Relaxed structures from a DFT study of Sn on Ga's site at the Ga core of the 30° Shockley partial in GaAs (F-43m)

They can include metastable forms and reference structures, such as a clean host or a free molecule. Learned potentials proposed many of the starting structures, and made any amorphous part.

The defect in the perfect supercell (As288Ga287Sn), relaxed in r2SCAN:
576
Lattice="20.8284 -19.6372 0 20.8284 19.6372 0 0 0 16.0337" pbc="T T T"
As 20.829 -17.18 0
Ga 23.143 -16.364 0.001
As 16.198 -13.906 0
As 23.14 -13.91 0
Ga 18.513 -13.089 0
Ga 25.453 -13.094 0.001
As 11.569 -10.635 0
As 18.511 -10.636 0
As 25.45 -10.639 0
Ga 13.883 -9.817 0
Ga 20.824 -9.818 0
Ga 27.761 -9.824 0.004
As 13.883 -7.364 0
As 20.822 -7.364 -0.001
As 27.744 -7.367 0.005
Ga 9.257 -6.545 0.001
Ga 16.197 -6.546 0
Ga 23.134 -6.544 0
Ga 30.041 -6.531 0.041
As 9.256 -4.091 0
As 16.197 -4.092 0
As 23.136 -4.09 -0.001
As 30.072 -4.082 0.001
As 37.035 -4.081 0.007
Ga 4.63 -3.272 0.001
Ga 11.57 -3.274 0.001
Ga 18.511 -3.274 0.001
Ga 25.447 -3.268 0.001
Ga 32.37 -3.235 0.041
As 4.628 -0.818 0
As 11.57 -0.82 0
As 18.512 -0.82 0
As 25.451 -0.815 -0.001
As 32.393 -0.792 0.005
As 39.346 -0.812 0
Ga 0.005 0.004 0.001
Ga 6.942 -0.002 0.001
Ga 13.883 -0.004 0.001
Ga 20.824 0.001 0
Ga 27.762 0.007 0.001
Ga 34.715 0.012 0.004
As 6.94 2.452 0
As 13.884 2.451 0.001
As 20.826 2.455 0
As 27.767 2.459 0
As 34.713 2.463 0
Ga 9.254 3.266 0.001
Ga 16.198 3.266 0.001
Ga 23.139 3.275 0.001
Ga 30.079 3.281 0
Ga 37.029 3.279 0
As 9.252 5.721 0
As 16.2 5.722 0.002
As 23.141 5.729 0.001
As 30.082 5.733 -0.001
Ga 11.567 6.53 0.002
Ga 18.514 6.541 0.001
Ga 25.454 6.548 0.001
Ga 32.397 6.549 0
As 11.564 8.99 0.007
As 18.517 8.998 0.002
As 25.456 9.002 0.001
Ga 13.89 9.758 0.013
Ga 20.832 9.82 0.001
Ga 27.77 9.821 0.001
As 20.833 12.274 0.002
As 27.771 12.274 0.001
Ga 16.258 13.108 0.013
Ga 23.148 13.094 0.001
As 23.144 15.547 0.001
Ga 18.527 16.373 0.002
As 13.958 12.222 0.118
Ga 19.671 -16.362 2.004
As 19.669 -13.909 2.004
As 26.611 -13.911 2.004
Ga 15.041 -13.088 2.005
Ga 21.982 -13.091 2.004
As 15.041 -10.635 2.004
As 21.98 -10.637 2.004
As 28.921 -10.64 2.006
Ga 10.413 -9.817 2.005
Ga 17.354 -9.817 2.004
Ga 24.292 -9.819 2.005
As 10.413 -7.363 2.004
As 17.354 -7.364 2.004
As 24.285 -7.365 2.006
As 31.233 -7.367 2.011
Ga 12.727 -6.546 2.005
Ga 19.666 -6.545 2.005
Ga 26.593 -6.542 2.012
As 5.786 -4.09 2.004
As 12.727 -4.092 2.004
As 19.668 -4.092 2.004
As 26.605 -4.088 2.004
As 33.557 -4.081 2.011
Ga 8.1 -3.273 2.005
Ga 15.04 -3.274 2.005
Ga 21.979 -3.271 2.005
Ga 28.913 -3.263 2.012
Ga 35.874 -3.261 2.013
As 1.16 -0.816 2.005
As 8.099 -0.82 2.004
As 15.041 -0.82 2.004
As 21.981 -0.817 2.004
As 28.922 -0.811 2.005
As 35.871 -0.81 2.006
Ga 3.474 0.001 2.005
Ga 10.413 -0.004 2.005
Ga 17.354 -0.003 2.005
Ga 24.293 0.004 2.005
Ga 31.232 0.018 2.012
Ga 38.188 0.006 2.005
As 3.471 2.455 2.004
As 10.412 2.451 2.005
As 17.355 2.452 2.005
As 24.296 2.457 2.004
As 31.237 2.468 2.006
As 38.184 2.458 2.004
Ga 5.785 3.271 2.005
Ga 12.726 3.266 2.006
Ga 19.668 3.271 2.005
Ga 26.609 3.277 2.005
Ga 33.554 3.28 2.006
As 12.727 5.721 2.006
As 19.67 5.726 2.005
As 26.611 5.73 2.004
As 33.555 5.732 2.004
Ga 8.096 6.54 2.006
Ga 15.044 6.527 2.012
Ga 21.984 6.546 2.005
Ga 28.925 6.55 2.005
As 15.052 8.982 2.02
As 21.986 9.001 2.005
As 28.927 9.003 2.004
Ga 10.404 9.811 2.013
Ga 17.364 9.814 2.007
Ga 24.3 9.821 2.005
As 17.377 12.271 2.02
As 24.301 12.274 2.005
Ga 19.689 13.096 2.012
Ga 26.615 13.093 2.005
As 19.676 15.549 2.006
Ga 21.991 16.369 2.006
Ga 33.535 -6.53 2.053
As 20.828 -17.181 4.008
Ga 23.142 -16.363 4.008
As 16.198 -13.908 4.008
As 23.14 -13.909 4.008
Ga 18.512 -13.09 4.009
Ga 25.453 -13.092 4.008
As 11.569 -10.635 4.008
As 18.511 -10.636 4.008
As 25.451 -10.637 4.008
Ga 13.883 -9.817 4.008
Ga 20.824 -9.818 4.009
Ga 27.763 -9.818 4.01
As 13.883 -7.364 4.008
As 20.821 -7.364 4.009
As 27.761 -7.363 4.008
Ga 9.257 -6.545 4.009
Ga 16.196 -6.546 4.008
Ga 23.132 -6.544 4.01
Ga 30.071 -6.54 4.015
As 9.257 -4.091 4.008
As 16.197 -4.092 4.008
As 23.136 -4.09 4.008
As 30.079 -4.087 4.009
As 37.03 -4.087 4.011
Ga 4.631 -3.271 4.01
Ga 11.57 -3.274 4.009
Ga 18.51 -3.274 4.008
Ga 25.447 -3.268 4.009
Ga 32.389 -3.261 4.015
As 4.63 -0.818 4.009
As 11.57 -0.82 4.009
As 18.511 -0.82 4.008
As 25.451 -0.815 4.008
As 32.395 -0.81 4.008
As 39.343 -0.815 4.008
Ga 0.002 0.003 4.009
Ga 6.943 -0.001 4.009
Ga 13.884 -0.004 4.009
Ga 20.823 0.001 4.008
Ga 27.762 0.007 4.01
Ga 34.71 0.008 4.01
As 6.942 2.454 4.008
As 13.884 2.451 4.009
As 20.825 2.455 4.008
As 27.767 2.46 4.009
As 34.712 2.46 4.008
Ga 9.255 3.269 4.009
Ga 16.199 3.264 4.012
Ga 23.138 3.275 4.008
Ga 30.079 3.282 4.011
Ga 37.027 3.277 4.009
As 9.254 5.725 4.008
As 16.203 5.718 4.014
As 23.14 5.729 4.008
As 30.082 5.734 4.009
Ga 11.568 6.539 4.01
Ga 18.514 6.543 4.011
Ga 25.454 6.548 4.009
Ga 32.397 6.55 4.009
As 11.568 8.996 4.011
As 18.517 8.998 4.011
As 25.456 9.002 4.009
Ga 13.881 9.813 4.013
Ga 20.831 9.819 4.011
Ga 27.77 9.822 4.009
As 13.89 12.27 4.021
As 20.838 12.273 4.014
As 27.772 12.275 4.008
Ga 16.203 13.098 4.013
Ga 23.151 13.094 4.012
As 23.146 15.548 4.009
Ga 18.518 16.37 4.01
Ga 19.671 -16.362 6.013
As 19.669 -13.909 6.012
As 26.611 -13.911 6.012
Ga 15.04 -13.089 6.012
Ga 21.983 -13.091 6.013
As 15.04 -10.636 6.012
As 21.982 -10.637 6.012
As 28.923 -10.638 6.011
Ga 10.412 -9.816 6.013
Ga 17.353 -9.818 6.012
Ga 24.294 -9.818 6.012
Ga 31.234 -9.819 6.012
As 10.413 -7.363 6.013
As 17.351 -7.364 6.012
As 24.292 -7.363 6.012
As 31.237 -7.364 6.011
Ga 12.727 -6.546 6.013
Ga 19.663 -6.545 6.012
Ga 26.603 -6.542 6.012
Ga 33.549 -6.54 6.013
As 5.787 -4.09 6.013
As 12.727 -4.092 6.013
As 19.666 -4.092 6.012
As 26.607 -4.088 6.011
As 33.554 -4.086 6.011
Ga 8.101 -3.273 6.013
Ga 15.04 -3.275 6.013
Ga 21.978 -3.27 6.012
Ga 28.917 -3.265 6.012
Ga 35.868 -3.265 6.012
As 1.158 -0.816 6.012
As 8.1 -0.819 6.013
As 15.041 -0.821 6.013
As 21.98 -0.817 6.012
As 28.922 -0.812 6.012
As 35.87 -0.813 6.011
Ga 3.472 0.001 6.013
Ga 10.414 -0.002 6.013
Ga 17.355 -0.005 6.014
Ga 24.292 0.004 6.012
Ga 31.235 0.009 6.012
Ga 38.186 0.005 6.012
As 17.358 2.448 6.014
As 3.47 2.455 6.012
As 10.413 2.452 6.013
As 24.295 2.458 6.012
As 31.238 2.461 6.012
As 38.184 2.458 6.012
Ga 5.784 3.272 6.013
Ga 12.727 3.268 6.013
Ga 19.669 3.271 6.014
Ga 26.608 3.278 6.013
Ga 33.553 3.278 6.012
As 12.727 5.724 6.012
As 19.672 5.726 6.013
As 26.611 5.731 6.013
As 33.554 5.731 6.012
Ga 8.095 6.543 6.012
Ga 15.041 6.54 6.013
Ga 21.985 6.546 6.014
Ga 28.924 6.552 6.013
As 15.043 8.996 6.013
As 21.987 9 6.013
As 28.926 9.005 6.012
Ga 17.357 9.818 6.013
Ga 24.301 9.82 6.014
As 17.36 12.274 6.013
As 24.306 12.274 6.014
Ga 19.676 13.095 6.013
Ga 26.619 13.093 6.014
As 19.673 15.548 6.012
Ga 21.989 16.367 6.013
As 20.828 -17.181 8.016
Ga 23.142 -16.364 8.017
As 16.197 -13.908 8.016
As 23.14 -13.91 8.016
Ga 18.511 -13.09 8.016
Ga 25.453 -13.092 8.016
As 11.569 -10.634 8.017
As 18.51 -10.637 8.016
As 25.452 -10.637 8.015
Ga 13.883 -9.817 8.017
Ga 20.823 -9.818 8.016
Ga 27.763 -9.818 8.014
As 13.883 -7.364 8.017
As 20.82 -7.364 8.015
As 27.762 -7.364 8.014
Ga 9.258 -6.545 8.018
Ga 16.196 -6.546 8.017
Ga 23.13 -6.544 8.013
Ga 30.07 -6.54 8.007
As 9.257 -4.091 8.017
As 16.197 -4.092 8.017
As 23.136 -4.09 8.015
As 30.079 -4.087 8.013
As 37.03 -4.087 8.014
Ga 4.631 -3.271 8.017
Ga 11.571 -3.274 8.017
Ga 18.51 -3.274 8.018
Ga 25.446 -3.267 8.014
Ga 32.389 -3.261 8.007
As 4.629 -0.817 8.016
As 11.57 -0.82 8.017
As 18.512 -0.821 8.018
As 25.45 -0.814 8.015
As 32.395 -0.809 8.014
As 39.343 -0.815 8.015
Ga 0.002 0.003 8.017
Ga 6.943 -0.001 8.017
Ga 13.884 -0.004 8.017
Ga 20.824 0 8.018
Ga 27.761 0.007 8.014
Ga 34.71 0.008 8.014
As 6.941 2.454 8.016
As 13.884 2.451 8.017
As 20.826 2.455 8.018
As 27.766 2.46 8.016
As 34.712 2.46 8.015
Ga 9.255 3.269 8.017
Ga 16.199 3.265 8.016
Ga 23.139 3.275 8.018
Ga 30.078 3.283 8.014
Ga 37.027 3.277 8.016
As 9.254 5.725 8.015
As 16.202 5.719 8.013
As 23.141 5.729 8.018
As 30.082 5.735 8.015
Ga 11.567 6.54 8.016
Ga 18.514 6.543 8.017
Ga 25.455 6.548 8.018
Ga 32.397 6.55 8.016
As 11.568 8.997 8.013
As 18.516 8.999 8.015
As 25.457 9.002 8.018
Ga 13.88 9.813 8.014
Ga 20.831 9.819 8.017
Ga 27.77 9.821 8.018
As 13.889 12.271 8.003
As 20.836 12.274 8.013
As 27.773 12.275 8.018
Ga 16.203 13.098 8.014
Ga 23.149 13.094 8.016
As 23.145 15.548 8.016
Ga 18.518 16.37 8.016
Ga 19.671 -16.362 10.02
As 19.669 -13.909 10.02
As 26.611 -13.911 10.02
Ga 15.041 -13.088 10.021
Ga 21.982 -13.091 10.02
As 15.041 -10.635 10.021
As 21.98 -10.637 10.02
As 28.921 -10.64 10.018
Ga 10.413 -9.817 10.022
Ga 17.354 -9.817 10.021
Ga 24.292 -9.819 10.018
As 10.414 -7.363 10.022
As 17.354 -7.364 10.021
As 24.284 -7.365 10.016
As 31.232 -7.367 10.011
Ga 12.727 -6.546 10.022
Ga 19.666 -6.545 10.021
Ga 26.592 -6.542 10.01
Ga 33.532 -6.529 9.973
As 5.786 -4.09 10.021
As 12.727 -4.092 10.021
As 19.668 -4.092 10.021
As 26.604 -4.088 10.017
As 33.556 -4.08 10.011
Ga 8.1 -3.273 10.021
Ga 15.041 -3.274 10.021
Ga 21.979 -3.271 10.021
Ga 28.913 -3.262 10.011
Ga 35.874 -3.261 10.012
As 1.159 -0.815 10.02
As 8.099 -0.82 10.021
As 15.041 -0.82 10.021
As 21.982 -0.817 10.021
As 28.921 -0.81 10.018
As 35.871 -0.81 10.018
Ga 3.473 0.001 10.021
Ga 10.413 -0.004 10.021
Ga 17.354 -0.003 10.022
Ga 24.293 0.004 10.021
Ga 31.23 0.02 10.011
Ga 38.188 0.006 10.019
As 3.471 2.455 10.02
As 10.412 2.451 10.021
As 17.355 2.452 10.021
As 24.296 2.457 10.021
As 31.237 2.469 10.016
As 38.184 2.458 10.02
Ga 5.784 3.271 10.021
Ga 12.726 3.266 10.021
Ga 19.668 3.272 10.022
Ga 26.609 3.277 10.021
Ga 33.554 3.28 10.019
As 12.727 5.721 10.018
As 19.67 5.727 10.021
As 26.612 5.73 10.021
As 33.555 5.732 10.02
Ga 8.095 6.54 10.02
Ga 15.044 6.529 10.017
Ga 21.984 6.546 10.022
Ga 28.925 6.55 10.021
As 15.049 8.985 10.008
As 21.986 9.001 10.021
As 28.927 9.003 10.021
Ga 10.403 9.811 10.012
Ga 17.362 9.815 10.021
Ga 24.3 9.82 10.022
As 17.374 12.272 10.008
As 24.301 12.274 10.021
Ga 19.687 13.096 10.017
Ga 26.616 13.093 10.022
As 19.676 15.55 10.018
Ga 21.991 16.369 10.021
As 13.954 12.225 11.906
As 20.828 -17.18 12.024
Ga 23.142 -16.364 12.025
As 16.199 -13.905 12.024
As 23.139 -13.91 12.024
Ga 18.513 -13.089 12.025
Ga 25.452 -13.094 12.024
As 11.57 -10.635 12.025
As 18.512 -10.636 12.024
As 25.449 -10.639 12.023
Ga 13.884 -9.817 12.025
Ga 20.825 -9.818 12.025
Ga 27.76 -9.823 12.019
As 13.884 -7.364 12.025
As 20.823 -7.364 12.025
As 27.741 -7.367 12.015
Ga 9.257 -6.545 12.026
Ga 16.197 -6.546 12.025
Ga 23.134 -6.544 12.024
Ga 30.038 -6.53 11.981
As 9.256 -4.091 12.025
As 16.197 -4.092 12.025
As 23.137 -4.09 12.024
As 30.07 -4.081 12.021
As 37.035 -4.08 12.018
Ga 4.631 -3.272 12.026
Ga 11.57 -3.274 12.026
Ga 18.51 -3.274 12.025
Ga 25.447 -3.268 12.023
Ga 32.368 -3.233 11.981
As 4.628 -0.818 12.025
As 11.57 -0.82 12.025
As 18.511 -0.819 12.025
As 25.451 -0.815 12.024
As 32.392 -0.789 12.015
As 39.345 -0.811 12.024
Ga 0.004 0.005 12.025
Ga 6.943 -0.002 12.025
Ga 13.884 -0.004 12.026
Ga 20.824 0.001 12.025
Ga 27.762 0.007 12.023
Ga 34.714 0.013 12.019
As 6.94 2.452 12.025
As 13.884 2.451 12.025
As 20.825 2.455 12.025
As 27.767 2.459 12.025
As 34.713 2.463 12.023
Ga 9.254 3.266 12.025
Ga 16.198 3.266 12.027
Ga 23.139 3.275 12.025
Ga 30.08 3.28 12.024
Ga 37.029 3.279 12.024
As 9.252 5.721 12.024
As 16.2 5.721 12.024
As 23.14 5.729 12.025
As 30.083 5.732 12.025
Ga 11.566 6.529 12.023
Ga 18.514 6.541 12.026
Ga 25.454 6.548 12.026
Ga 32.397 6.549 12.025
As 11.563 8.99 12.018
As 18.517 8.998 12.024
As 25.456 9.002 12.025
Ga 13.888 9.761 12.017
Ga 20.832 9.819 12.026
Ga 27.77 9.821 12.026
As 20.834 12.274 12.024
As 27.771 12.275 12.026
Ga 16.255 13.108 12.017
Ga 23.148 13.094 12.027
As 23.145 15.547 12.025
Ga 18.527 16.374 12.023
Ga 19.675 -16.357 14.03
As 19.671 -13.905 14.029
As 26.603 -13.918 14.028
Ga 15.041 -13.089 14.029
Ga 21.985 -13.089 14.03
As 28.904 -10.655 14.028
As 15.041 -10.635 14.029
As 21.983 -10.635 14.029
Ga 10.412 -9.817 14.03
Ga 17.354 -9.818 14.029
Ga 24.294 -9.818 14.029
As 10.413 -7.363 14.03
As 17.353 -7.364 14.029
As 24.291 -7.363 14.028
As 31.095 -7.416 14.026
Ga 12.727 -6.546 14.03
Ga 19.666 -6.545 14.029
Ga 26.599 -6.54 14.028
Sn 33.55 -6.541 14.031
As 5.786 -4.091 14.03
As 12.727 -4.092 14.03
As 19.667 -4.091 14.029
As 26.604 -4.087 14.028
As 33.556 -3.934 14.026
Ga 8.1 -3.273 14.03
Ga 15.04 -3.274 14.03
Ga 21.979 -3.271 14.029
Ga 28.911 -3.261 14.029
Ga 35.921 -3.234 14.03
As 1.157 -0.817 14.029
As 8.099 -0.82 14.03
As 15.041 -0.82 14.03
As 21.981 -0.817 14.029
As 28.921 -0.81 14.028
As 35.88 -0.79 14.028
Ga 3.471 -0.001 14.03
Ga 10.413 -0.004 14.03
Ga 17.355 -0.003 14.03
Ga 24.293 0.004 14.029
Ga 31.232 0.012 14.028
Ga 38.198 0.018 14.03
As 3.467 2.452 14.029
As 10.412 2.451 14.03
As 17.356 2.451 14.031
As 24.296 2.457 14.029
As 31.239 2.463 14.029
As 38.189 2.468 14.028
Ga 5.781 3.266 14.03
Ga 12.726 3.264 14.03
Ga 19.669 3.271 14.03
Ga 26.609 3.277 14.03
Ga 33.554 3.279 14.029
As 12.726 5.721 14.029
As 19.671 5.726 14.03
As 26.611 5.73 14.03
As 33.555 5.731 14.029
Ga 8.088 6.528 14.03
Ga 15.043 6.529 14.03
Ga 21.985 6.546 14.031
Ga 28.925 6.55 14.03
As 15.049 8.99 14.03
As 21.986 9.001 14.03
As 28.926 9.003 14.029
Ga 10.394 9.758 14.03
Ga 17.366 9.812 14.031
Ga 24.301 9.82 14.031
As 17.368 12.27 14.03
As 24.302 12.274 14.031
Ga 19.686 13.096 14.03
Ga 26.616 13.093 14.031
As 19.675 15.549 14.029
Ga 21.991 16.367 14.03
